Simulation summary

crystal	symmetry	method	result
trigonal Hf₆ON	P3̄1c, no. 163	DFT (r2SCAN)	optical reflectivity R at 450 nm 49 %; optical reflectivity R at 550 nm 49 %; optical reflectivity R at 633 nm 47 %; optical reflectivity R at 650 nm 47 %
monoclinic C₂H₄N₂O₂	P2₁/c, no. 14	hybrid DFT (HSE06)	theoretical band gap 3.21 eV